Computed values

| formula | case | method | remark | result |
|---|---|---|---|---|
| wurtzite AlN doped with 33.3% Lu on the cation sites | (0001) film, +3% biaxial strain, Al<sub>32</sub>Lu<sub>16</sub>N<sub>48</sub> SQS cell, homogeneous polarization switching via the h-BN-like structure | r²SCAN+rVV10 | this method missed its lab check; real films switch at far lower fields | intrinsic coercive field from the maximum slope of the switching path, forward 16.9 MV/cm; theoretical intrinsic coercivity from the steepest slope of the polarization-reversal path, backward 16.9 MV/cm |
| a-InGaZnO<sub>4</sub> (low density, 5.24 g/cc) | O atom (neighbours Ga at 1.89 Å (which has 4 O), In at 2.12 Å (3 O), In at 2.15 Å (5 O); 3.39 Å from the defect) at an O vacancy (charge 0; the missing O was bonded to 2 In and 2 Zn; nearest metals In at 1.5 Å, Zn at 2.3 Å, In at 2.3 Å, Zn at 3.3 Å and Ga at 3.4 Å) | HSE06 ΔSCF on r²SCAN geometries | not checked against measurements; a learned potential made the glass | O 1s BE shift vs. mean O BE of the defect-free film -0.21 eV |
| pseudomorphic W on clean cubic TaN(100) | - | rev-vdW-DF2 | the same calculation in r2SCAN+rVV10 missed its lab check on wetting; includes a change of the substrate itself; a soft, vacancy-free slab, unlike the real crystal; the slab's layers can slide, which moves energies by 0.2 eV | ΔE<sub>f</sub> (ML 3) per atom vs. unstrained bulk metal 0.20 eV |
| gas-phase reaction OsO → Os + O | - | a collision-limit estimate on PBE0-D3(BJ) | not checked against measurements; spin-orbit coupling is treated only roughly; a ground state's spin is unsure | log10 of the upper-bound first-order rate constant (s⁻¹) in the high-pressure limit at 200 °C -38.9; log10 of the upper-bound first-order rate constant (s⁻¹) in the high-pressure limit at 300 °C -29.4; log10 of the upper-bound first-order rate constant (s⁻¹) in the high-pressure limit at 400 °C -22.6 |
| Ce-doped anatase TiO<sub>2</sub> (2 Ce replacing Ti per 8 f.u.) | one quasirandom arrangement, vanishing stress tensor, sp. gr. P-1 | PBEsol | not checked against measurements; the anatase cell is partly reconstructed | calculated energy band gap 1.7 eV |
| the reaction Al(CH3CH(CH2)CH3)I2* → AlI2* + CH3CH(CH2)CH3* on Al/Sc-terminated Al3Sc(111) | - | r²SCAN+rVV10//rev-vdW-DF2 | this method puts whole depositions too far uphill | ΔE<sub>rxn</sub> (species adsorbed separately) 0.50 eV |
| amorphous SiO<sub>2</sub> surface bearing 4.1 OH groups per nm² | inhibitor layer of butylamine (bound by BuNH2 + OH* → C4H10N* + H2O), lateral cell area: 1.45 nm² | r²SCAN+rVV10 | this method missed its lab check on layers' densities and losses; one patch of a glass that a learned potential made; the slab has a lower form; this layer may not form | incremental reaction energy per molecule from 0 to 0.7 molecules per nm² 0.05 eV; incremental reaction energy per molecule from 0.7 to 1.4 molecules per nm² 0.21 eV; incremental reaction energy per molecule from 1.4 to 2.1 molecules per nm² 0.20 eV; incremental reaction energy per molecule from 2.1 to 2.8 molecules per nm² 0.22 eV |
| amorphous TiO<sub>2</sub> surface bearing 4.1 OH groups per nm² | bis(cyclopentadienyl)dimethylhafnium adsorbed, lateral cell area: 1.46 nm² | ωB97M-V//r²SCAN+rVV10 | not checked against measurements; one patch of a glass that a learned potential made | E<sub>ads</sub> of the molecule (negative = bound) -1.21 eV |